DFT results

| formula | space group | system | method | remark | result |
|---|---|---|---|---|---|
| a Si dangling bond (backed by two Si and one O) near the interface of Hf0.5Zr0.5O2/SiO2 on Si(001) | - | 0.6 Å into the Si from interface 1, the upper (001) face of Si against SiO2 | DFT-HSE06 | one site in one model | total spin moment in charge state 0 1 μ_B; d(Si–O), shortest bond of the Si atom, q = 0 1.659 Å; partial charge of the silicon atom from intrinsic atomic orbitals, charge state 0 0.52 e; Hirshfeld spin moment of the Si atom carrying the most spin, charge state 0 0.55 μ_B |
| α-cristobalite SiO$_{2}$(101) with a surface Si–CH$_{3}$ density of 4.9 nm⁻² | - | O atom (in O2; bonded to O, and to Si of the surface) of reacted O2 (turned into CH3O2 (with CH3 from the slab, on Si)), at a coverage of 0.61/nm² | r2SCAN ΔSCF on r2SCAN+rVV10 geometries | not checked against measurements; other products may be lower | O 1s XPS peak shift in binding energy, referenced to O with 2 bonded H neighbours in H$_{2}$O vapour -1.94 eV; O 1s XPS shift due to initial-state effects, relative to O with 2 bonded H neighbors in H$_{2}$O vapor 0.97 eV; core-hole screening part of the O 1s CLS relative to O coordinated to 2 H in an isolated H$_{2}$O molecule -2.91 eV |
| bare monoclinic ZrO2(-111) | - | surface Zr atom (bonded to 7 O, and to F of the adsorbate; 1.6 Å below the adsorbate-free surface's top heavy atom) beside reacted SiF4 (split into F3Si (on O and Zr) and F (on Zr)), coverage 0.75 per nm² | PBEsol ΔSCF on r2SCAN+rVV10 geometries | its lab check passed, but had no case like this; its calibration, in a metal, may not carry over; other products may be lower; less sure for a transition metal in a compound | Zr 3d5/2 core-level binding energy (CLBE, from the surface's pre-adsorption vacuum level, aligned to one measured peak) 186.67 eV |
| Σ7 (111) twist grain boundary in fcc Ir | - | - | PBEsol + Landauer transport | the same calculation in r2SCAN missed its lab check | RA product 0.479 fΩ m²; mean electron reflection probability 47.9 %; Landauer conductance divided by cross-sectional area 0.9988 ×10¹⁵ S/m² |
| dissociation step *Mo(PF$_{2}$)(PF$_{3}$)$_{2}$ → *Mo(PF$_{3}$)$_{2}$ + *PF$_{2}$ on the (110) facet of Mo | - | - | harmonic transition-state theory on rev-vdW-DF2 | this method missed its lab check on barriers | base-10 logarithm of the forward reaction rate constant in s⁻¹ at 200 °C 7.9; base-10 logarithm of the forward reaction rate constant in s⁻¹ at 300 °C 8.8; base-10 logarithm of the forward reaction rate constant in s⁻¹ at 400 °C 9.4; log10(k$_{rev}$/s⁻¹) at 300 °C, per site at unit coverages -0.6 |
| nickel cluster containing 3 atoms, supported on silver(111) | - | most stable isomer lying flat on the surface | r2SCAN+rVV10 | - | d$_{min}$(Ni-Ni) in the cluster 2.30 Å; shortest interatomic distance to Ag in the surface 2.57 Å; Q$_{Bader}$ of the cluster 0.20 e; μ$_{spin}$(cluster), Hirshfeld 3.0 μ_B; metal–support adhesion energy of the whole cluster, with the free cluster held in its adsorbed shape (positive if bound) 5.26 eV |
| gas-phase reaction V(vinyl)4 → V(vinyl)3 + vinyl | - | - | a collision-limit estimate on r2SCAN-D4//PBE0-D3(BJ) | not checked against measurements | common logarithm of an upper bound on the high-pressure-limit rate constant in s⁻¹ at 200 °C -4.6; common logarithm of an upper bound on the high-pressure-limit rate constant in s⁻¹ at 300 °C -0.5; common logarithm of an upper bound on the high-pressure-limit rate constant in s⁻¹ at 400 °C 2.4 |
| amorphous Ta$_{2}$O$_{5}$ with 4.7 OH/nm² | - | H2 adsorbed on a full inhibitor layer of acetic acid (bound by AcOH + OH* → C2H3O2* + H2O; 3.9 per nm²), slab cell with a surface area of 1.27 nm² | transition-state theory on ωB97M-V//r2SCAN+rVV10 | r2SCAN+rVV10 missed its lab check on layers' densities and losses; one patch of a glass that a learned potential made; the reference surface relaxed to a lower form; the slab has a lower form | Arrhenius parameter E$_{a}$ of molecular desorption at 250 °C 0.01 eV; log10 of the rate constant for non-dissociative desorption in s⁻¹ at 150 °C 12.7; log10 of the rate constant for non-dissociative desorption in s⁻¹ at 250 °C 12.7; log10 of the rate constant for non-dissociative desorption in s⁻¹ at 350 °C 12.7; log10 of the rate constant for non-dissociative desorption in s⁻¹ at 450 °C 12.7 |
| amorphous HfO$_{2}$ with a surface F density of 6.7 nm⁻² | - | reaction F* + aniline → NHPh* + HF, A = 1.19 nm², P = 10 Pa | transition-state theory on HSE06-D3(BJ)//r2SCAN+rVV10 | r2SCAN+rVV10 missed its lab check on sticking probabilities; one patch of a glass that a learned potential made; the slab has a lower form | base-10 logarithm of the reverse rate coefficient in s⁻¹ at 250 °C 6.4; log10 of the probability of reaction per gas-surface collision at 250 °C -10.9 |
| 3C-SiC | #216 | (v$_\text{Si}$ + N$_\text{C}$) complex, 3C polytype, charge 0, spin 3/2, about C3v symmetry, nucleus: Si with 4 C at 1.88 to 1.89 Å, 4.61 Å from the atom with the most spin, mean of 6 alike | r2SCAN on HSE06 geometries | a state with opposed spins is lower; not HSE06's ground state; the isotropic part lacks core polarization | ²⁹Si isotropic hyperfine coupling constant -2.36 MHz; anisotropic ²⁹Si hyperfine constant b (A∥ = a + 2b) -0.44 MHz |
| NH3 adsorbed on Ru(0001) precovered with 1.9 chd per nm² | - | 1.59 nm² cell, chd: 1,3-cyclohexadiene | RPBE//rev-vdW-DF2 | the same calculation in rev-vdW-DF2 missed its lab check on clean surfaces | adsorption energy, with more negative values meaning stronger binding -0.26 eV |
| clean Cu(111) | - | reaction Hf(NMe2)4 → Hf(NMe2)3* + NMe2* (Hf(NMe2)4 = tetrakis(dimethylamido)hafnium) at a full inhibitor layer of butanethiol (bound by BuSH → C4H9S* + ½ H2; 6.1 per nm²), A = 1.48 nm², P = 10 Pa | transition-state theory on r2SCAN+rVV10 | not checked against measurements; a surface atom is drawn up, over an unknown barrier; from a constrained structure, not a true saddle; its electronic state is in doubt; the final products' energy is unknown; with estimated vibrations | base-10 logarithm of the per-site net rate in s⁻¹ at 150 °C, assuming no competing reactions -51.1; base-10 logarithm of the per-site net rate in s⁻¹ at 250 °C, assuming no competing reactions -42.4; base-10 logarithm of the per-site net rate in s⁻¹ at 350 °C, assuming no competing reactions -36.4 |
| amorphous InGaZnO$_{4}$ generated with a cooling rate of 3 K/ps | - | Ga atom (bonded to 4 O at 1.85 to 1.87 Å), no defects, quench #8 | HSE06 on r2SCAN geometries | such values missed their lab check; a learned potential made the glass | C_Q(⁷¹Ga) 10.1 MHz |
| gas-phase electron-impact dissociative ionization As(CF$_{3}$)$_{2}$ + e⁻ → As(CF$_{3}$)⁺ (rearranged) + CF$_{3}$ + 2e⁻ | - | - | B2GP-PLYP-D3(BJ)//ωB97X-D3(BJ) | not checked against measurements | thermodynamic threshold (T = 0 K) 10.99 eV |
| CCHCHCC adsorbed on the mixed aluminum/nickel-terminated (110) face of NiAl already covered with 8.5 oxygen atoms per square nanometer | - | lateral cell area: 0.94 nm² | rev-vdW-DF2 | the layer rearranges into a higher form than its reference, and a lower one may exist | d(C_ads–Ni_surf), shortest 1.86 Å; d(C_ads–Al_surf), shortest 2.12 Å; r$_{max}$(C–C), adsorbate-internal bonds 1.41 Å; maximum C-H bond length within the adsorbate 1.10 Å |
| single Co adatom on suspended graphene with a 555-777 divacancy (3 pentagons, 3 heptagons) | - | as adsorbed | r2SCAN+rVV10 | - | Bader effective charge of Co, positive for electron loss 0.71 e; shortest Co–C distance d$_{min}$ 1.82 Å |